First-principles data

Q: What does r2SCAN give for Ga1 Y2 Zn16 in R3m, #160?
A: The Y-4d N(E$_{F}$) per eV per Y atom is 0.51, the Zn-3d N(E$_{F}$) per eV per Zn atom is 0.005, the Ga-4s N(E$_{F}$) per eV per Ga atom is 0.026 and the Ga-4p N(E$_{F}$) per eV per Ga atom is 0.17.

Task: estimate the r2SCAN result for Hf8 Mn1 Pd3 in P4/mmm, #123.
Answer: Hf-5d N(E$_{F}$) per eV per Hf atom 0.66, Mn-3d N(E$_{F}$) per eV per Mn atom 0.80 and Pd-4d N(E$_{F}$) per eV per Pd atom 0.24

Q: What does r2SCAN give for ordered Sc$_{2}$Mg$_{0.5}$Zn$_{0.5}$Pd in R$\bar{3}$m, #166?
A: The Sc-3d N(E$_{F}$) per eV per Sc atom is 0.78, the Pd-4d N(E$_{F}$) per eV per Pd atom is 0.17 and the Zn-3d N(E$_{F}$) per eV per Zn atom is 0.013.

Task: estimate the r²SCAN+U result for ordered Sr$_{2.5}$Ca$_{1.5}$Co$_{3}$FeO$_{12}$ in P1, #1.
Answer: Sr-4d N(E$_{F}$) per eV per Sr atom 0.003, Ca-3d N(E$_{F}$) per eV per Ca atom 0.004, Co-3d N(E$_{F}$) per eV per Co atom 0.10, Fe-3d N(E$_{F}$) per eV per Fe atom 0.12 and O-2p N(E$_{F}$) per eV per O atom 0.13

Q: What does r2SCAN give for MgIrPdGa in F-43m?
A: The Ir-5d N(E$_{F}$) per eV per Ir atom is 0.49, the Pd-4d N(E$_{F}$) per eV per Pd atom is 0.33, the Ga-4s N(E$_{F}$) per eV per Ga atom is 0.043 and the Ga-4p N(E$_{F}$) per eV per Ga atom is 0.29.

Q: What does r2SCAN give for ordered Li$_{2}$Mg$_{0.5}$Zn$_{0.5}$Pt in P$\bar{4}$m2, #115?
A: The Pt-5d N(E$_{F}$) per eV per Pt atom is 0.13 and the Zn-3d N(E$_{F}$) per eV per Zn atom is 0.007.

Q: What does r2SCAN give for Ba1 Ga4 Pd6 in P$\bar{6}$m2, #187?
A: The Ba-5d N(E$_{F}$) per eV per Ba atom is 0.54, the Pd-4d N(E$_{F}$) per eV per Pd atom is 0.25, the Ga-4s N(E$_{F}$) per eV per Ga atom is 0.075 and the Ga-4p N(E$_{F}$) per eV per Ga atom is 0.44.

Task: estimate the r2SCAN result for Fe2Pd3Cu in P4/mmm.
Answer: Fe-3d N(E$_{F}$) per eV per Fe atom 1.00, Pd-4d N(E$_{F}$) per eV per Pd atom 0.29 and Cu-3d N(E$_{F}$) per eV per Cu atom 0.21

Q: What does r²SCAN+rVV10 give for BaCaPdAl in R3m?
A: The Ba-5d N(E$_{F}$) per eV per Ba atom is 0.88, the Ca-3d N(E$_{F}$) per eV per Ca atom is 0.43, the Pd-4d N(E$_{F}$) per eV per Pd atom is 0.20 and the Al-3p N(E$_{F}$) per eV per Al atom is 0.94.

Task: estimate the r2SCAN result for Ba2Pt4Ga3Sb in P-4m2.
Answer: Ba-5d N(E$_{F}$) per eV per Ba atom 0.30, Pt-5d N(E$_{F}$) per eV per Pt atom 0.23, Ga-4s N(E$_{F}$) per eV per Ga atom 0.088, Ga-4p N(E$_{F}$) per eV per Ga atom 0.37, Sb-5s N(E$_{F}$) per eV per Sb atom 0.030 and Sb-5p N(E$_{F}$) per eV per Sb atom 0.31

Task: estimate the r2SCAN result for ScPtCuSn in F-43m.
Answer: Sc-3d N(E$_{F}$) per eV per Sc atom 0.57, Pt-5d N(E$_{F}$) per eV per Pt atom 0.19, Cu-3d N(E$_{F}$) per eV per Cu atom 0.083, Sn-5s N(E$_{F}$) per eV per Sn atom 0.021 and Sn-5p N(E$_{F}$) per eV per Sn atom 0.22

Q: What does r2SCAN give for ordered Sr$_{0.5}$Ca$_{0.5}$In$_{0.5}$Al$_{0.5}$ in F$\bar{4}$3m, #216?
A: The Sr-4d N(E$_{F}$) per eV per Sr atom is 0.34, the Ca-3d N(E$_{F}$) per eV per Ca atom is 0.40, the In-5s N(E$_{F}$) per eV per In atom is 0.046, the In-5p N(E$_{F}$) per eV per In atom is 0.47 and the Al-3p N(E$_{F}$) per eV per Al atom is 0.61.

Q: What does r²SCAN+rVV10 give for Ba2RuAuN in P4/mmm?
A: The Ba-5d N(E$_{F}$) per eV per Ba atom is 0.43, the Ru-4d N(E$_{F}$) per eV per Ru atom is 0.59, the Au-5d N(E$_{F}$) per eV per Au atom is 0.024 and the N-2p N(E$_{F}$) per eV per N atom is 0.21.

Task: estimate the r2SCAN result for Fe2 Gd1 Ge1 P1 in I4mm, #107.
Answer: Gd-5d N(E$_{F}$) per eV per Gd atom 0.27, Gd-4f N(E$_{F}$) per eV per Gd atom 0.033, Fe-3d N(E$_{F}$) per eV per Fe atom 0.59, Ge-4s N(E$_{F}$) per eV per Ge atom 0.012, Ge-4p N(E$_{F}$) per eV per Ge atom 0.093 and P-3p N(E$_{F}$) per eV per P atom 0.070

Q: What does r2SCAN give for Au4 Pd1 Ti1 in P2$_{1}$/m, #11?
A: The Ti-3d N(E$_{F}$) per eV per Ti atom is 1.62, the Pd-4d N(E$_{F}$) per eV per Pd atom is 0.31 and the Au-5d N(E$_{F}$) per eV per Au atom is 0.10.

Q: What does r2SCAN give for ScAu2Zn in P4/mmm?
A: The Sc-3d N(E$_{F}$) per eV per Sc atom is 0.72, the Au-5d N(E$_{F}$) per eV per Au atom is 0.063 and the Zn-3d N(E$_{F}$) per eV per Zn atom is 0.005.